Compound; Symmetry; Case; Functional; Remark; Result
D8m W5Si3; -; geometry optimized at the r²SCAN level; DFT-HSE06; -; "resistivity–mean free path product for transport along a, constant-λ approximation 16.0 ×10⁻¹⁶ Ω m²; ρ₀λ product along c (constant mean free path approximation) 18.7 ×10⁻¹⁶ Ω m²; resistivity scaling figure of merit ρλ (constant-λ approximation, from orientation-averaged σ) 16.8 ×10⁻¹⁶ Ω m²"
hydroxylated (-111) face of monoclinic-phase HfO2 bearing 2.3 terminal and 2.3 bridging OH groups per square nanometer; -; C atom (bonded to O and Co, and to O of the surface) of intact adsorbed CoCp(CO)2, adsorbate coverage of 0.76 per nm²; PBEsol ΔSCF on r²SCAN+rVV10 geometries; "not checked against measurements; a bond of the surface opens; less sure, as electrons probably drifted into a level that the hole pulls down"; core-level C 1s binding-energy shift (relative to C bonded to O and Co in gaseous CoCp(CO)2) -0.50 eV
Zr2InC MAX phase; P6_3/mmc; geometry optimized at the r²SCAN level; LAK; -; "resistivity–mean free path product for transport along a, constant-λ approximation 16.0 ×10⁻¹⁶ Ω m²; ρ₀λ product along c (constant mean free path approximation) 73.3 ×10⁻¹⁶ Ω m²; resistivity scaling figure of merit ρλ (constant-λ approximation, from orientation-averaged σ) 21.6 ×10⁻¹⁶ Ω m²"
bare Al(111); -; "O atom (in ClMoO2; bonded to Mo, and to Al of the surface; one of 2 alike) of the adsorbed product of the step MoO2Cl2 → MoO2Cl* + Cl*, coverage 0.91 per nm²"; RPBE ΔSCF on r²SCAN+rVV10 geometries; "its lab check passed, but had no case like this; not fully relaxed in its magnetic state; the product may have lower forms"; O 1s core-level binding energy relative to EF (calibrated against one experimental peak) 529.78 eV
transition state of the gas-phase reaction Hf(N(CH3)2)3Cp + cyclo[OSiH2OSiH2] → Hf(OSiH2OSiH2N(CH3)2)(N(CH3)2)2Cp; -; "singlet path, step 2 of 2; second reactant: a molecular model of a siloxane ring of two Si; surface modeled: silica"; ωB97X-D3(BJ); -; "magnitude of ν_imag 108 cm^-1; net charge of the first reactant fragment from Hirshfeld population analysis 0.22 e"
initially clean α-Al2O3(0001) slab in which 10.2 oxygen atoms per nm² have each been exchanged for 2 F; -; reaction O(surface) + 2 HF(g) → 2 F(surface) + H2O(g), simulation cell with a 1.37 nm² cross-section parallel to the surface; r²SCAN+rVV10; "not checked against measurements; a rebuilt layer, which a real surface needn't reach"; "mean ΔE_rxn from zero up to this coverage -2.14 eV; mean energy of reaction for raising the coverage from 7.3 per nm² to this value -1.59 eV"
gaseous Mg(allyl)⁺; -; singlet, cation of: (allyl)magnesium; ωB97X-D3(BJ); -; "q_Hirshfeld(Mg) 1.00 e; q_Hirshfeld(allyl) 0.00 e"
hexagonal NbSi2; P6_222; exchange of a host Si atom with a neighboring Si vacancy, jump vector (0.32, 0.63, 0) in fractional coordinates, jump length 2.64 Å; PBEsol + a wind-force scattering model; "the same calculation in r2SCAN missed its lab check; the calculated sign isn't robust; its sign is often wrong in transition metals"; electron-wind coefficient K = Z*_wind ρ for current along the jump (negative for a push along the electron flow) 6 μΩ-cm
(111) surface of TiN with a full oxygen overlayer where the next nitrogen layer would lie and hydrogen on every third oxygen atom; -; "N atom (in H5N2, which has no bond to the surface; bonded to 3 H and N; donating 2 H bonds to O) of reacted N2H4 (turned into H5N2 (with H from the slab, with no bond to the surface)), adsorbate coverage of 1.08 per nm²"; PBEsol ΔSCF on r²SCAN+rVV10 geometries; "its lab check passed, but had no case like this; an idealized termination; other products may be lower; a charge-transfer final state, so the main line may lie higher"; "N 1s core-level binding energy relative to EF (calibrated against one experimental peak) 402.84 eV; N 1s core-level shift with respect to the substrate line 5.41 eV"
Ge on B's site beside a vacancy of N in free-standing monolayer h-BN; -; -; r²SCAN+rVV10; such values missed their lab check; "E(2+/+) - E_VBM -1.57 eV; (+2/+1) charge transition level relative to the vacuum level -7.61 eV; E(+/0) - E_VBM 0.35 eV; (+1/0) charge transition level relative to the vacuum level -5.69 eV; E(0/-) - E_VBM 4.25 eV; (0/-1) charge transition level relative to the vacuum level -1.79 eV"
Ru(0001), with a quarter layer of O in hcp hollows (2×2); -; "reaction Ru(EtCp)2 → C14H17Ru* + H* (by C-H scission, with the H going to the surface's O; Ru(EtCp)2 = bis(ethylcyclopentadienyl)ruthenium), 1.01 nm² cell"; rev-vdW-DF2//r²SCAN+rVV10; "r2SCAN+rVV10 missed its lab check on barriers; a higher saddle may lie on the way; crowded by its periodic images; the saddle covers only part of the step"; activation barrier relative to the adsorbed state 0.63 eV
gas-phase ion-pair formation e⁻ + Rh(thd)(CO)2 → Rh(thd)(CO)⁻ + CO⁺ + e⁻; -; thd: 2,2,6,6-tetramethyl-3,5-heptanedionato; PBE0-D3(BJ)//ωB97X-D3(BJ); not checked against measurements; thermochemical threshold at 0 K 14.72 eV